DFT results

monoclinic Ti3S5Se (space group #8) by r²SCAN+D3(BJ) → volumetric mass density 3.612 g/cm^3, average nearest-neighbor distance 2.414 Å, lattice parameter a 12.98 Å, b-axis lattice constant 3.424 Å, lattice constant c 8.284 Å, conventional-cell β 107.1 deg
orthorhombic Nb-Ru compound NbRu3 (space group #25) by OFR2 → density of states within about 0.2 eV of the Fermi energy 1.047 states/eV per atom, Fermi-surface average of vF 3.660 10⁵ m/s
hexagonal Hf-Cu-Sn compound HfCuSn (space group #186), uniaxial strain ε = +2% along [1-100] by HSE06 → atomic volume 18.6 Å³/atom
LaLu3N2Se2F2 (space group Cm) by r2SCAN → volumetric mass density 7.802 g/cm^3, average nearest-neighbor distance 2.375 Å, lattice parameter a 13.26 Å, b-axis lattice constant 3.805 Å, lattice constant c 9.552 Å, conventional-cell β 128.4 deg